Calculated properties

Q: What does r²SCAN+rVV10 give for TaNi6Ga (P4/mmm)?
A: The formation enthalpy is -0.4 eV atom⁻¹.

Task: estimate the DFT (PBEsol) result for MgMn2P2 (P-3m1).
Answer: formation enthalpy -0.5 eV atom⁻¹

Task: estimate the HSE06 hybrid DFT result for SrAg4P2 (R-3m).
Answer: formation enthalpy -0.3 eV atom⁻¹

Q: What does DFT-LDA give for Ti5CuAl4 (P4/mmm) (remark: doubtful: it includes the strain energy of another functional's geometry)?
A: The formation enthalpy is -0.4 eV atom⁻¹.

Task: estimate the HSE06 hybrid DFT result for CsNaH2I4 (I422).
Answer: formation enthalpy -0.8 eV atom⁻¹

Task: estimate the r2SCAN meta-GGA result for PbSnZn2Te4 (C2/m).
Answer: formation enthalpy -0.3 eV atom⁻¹

Task: estimate the DFT (PBEsol) result for 2H delafossite InCuO2.
Answer: formation enthalpy -1.2 eV atom⁻¹

Q: What does r2SCAN meta-GGA give for SnPb5SiO8 (Imm2)?
A: The formation enthalpy is -1.6 eV atom⁻¹.